Task: estimate the hybrid DFT (HSE06) result for a silicon substitutional on aluminum paired with a titanium substitutional on aluminum (Si_Al–Ti_Al) in wurtzite AlN (P63mc) (charge 0, spin 1, about C1 symmetry, nucleus: Al with 4 N at 1.83 to 1.91 Å, 3.14 Å from the atom with the most spin).
Answer: quadrupole coupling constant C_Q(²⁷Al) -4.07 MHz, EFG asymmetry parameter η 0.69, atomic spin population (Voronoi partitioning) 0.006 electrons, spin-up minus spin-down s occupation in the atom's PAW sphere 0.002 electrons and spin-up minus spin-down p occupation in the atom's PAW sphere 0.002 electrons

Task: estimate the r²SCAN on HSE06 geometries result for Se on O's site in alpha-Al2O3 (R-3c) (charge +1, spin 1/2, about C2 symmetry, nucleus: Al with 5 O at 1.75 to 2.11 Å and 1 Se at 2.18 Å, 2.18 Å from the atom with the most spin, mean of 2 alike) (remark: this charge is never the stable one).
Answer: quadrupole coupling constant C_Q(²⁷Al) -12.7 MHz and atomic spin population (Voronoi partitioning) -0.004 electrons